compound	space group	system	method	remark	mean in-plane stress, positive in tension [GPa]
Hf1 O3 Sr1	P4/mbm	(110) in-plane biaxial strain of -1.5%	GGA-PBEsol	-	-6.409
ordered W0.5Mo0.5Te2	P-6m2	(0001) in-plane biaxial strain of +1.6%	rev-vdW-DF2	-	2.293
orthorhombic Ba2SmCu3O7	-	(001) in-plane biaxial strain of -1.2%	MACE-MPA-0 (machine-learned potential)	-	-3.289
N3 Sc2 Y1	C2/m	ε_biax = +3% in the (100) plane, all other strains zero	r²SCAN	-	12.98
Nb2 O5	Pmmn	(001) in-plane biaxial strain of +2.4%	GGA-PBE	-	9.202
Ga2 Ge2 Te5	P-3m1	(0001) in-plane biaxial strain of +1.2%	rev-vdW-DF2	-	0.789
Br2 Cs1 I1 Pb1	P4/mmm	ε_biax = +1.6% in the (100) plane, all other strains zero	GGA-PBEsol	-	0.766
Fe2CoNi	P4/mmm	+0.5% biaxial strain in the (001) plane	PW91	doubtful	0.044
Ga3AsSb2	I-4m2	+3% biaxial strain in the (001) plane	GGA-PBEsol	-	2.406
Rh1 Si1	P2_1/c	(100) in-plane biaxial strain of -1.5%	GGA-PBE	-	-5.865
C3 Ge1 Pb4	P-4m2	(001) in-plane biaxial strain of +1.5%	revPBE+D3(BJ)	-	1.121
Se1 Zn1	-	ε_biax = +1% in the (001) plane, all other strains zero	GGA-PBE	doubtful	1.214
Cu1 Na1 O1	I4/mmm	ε_biax = -3.6% in the (001) plane, all other strains zero	GGA-PBE	doubtful	-5.573
Mg1 O8 Ta2 Zr1	Cm	(001) in-plane biaxial strain of +3%	GGA-PBE	-	8.208
As2 Ga3 Sb1	Imm2	ε_biax = +1.5% in the (001) plane, all other strains zero	GGA-PBEsol	-	1.962
Nb1 S3 Se1 W1	C2/m	(100) in-plane biaxial strain of +1.5%	GFN1-xTB (tight binding)	-	2.296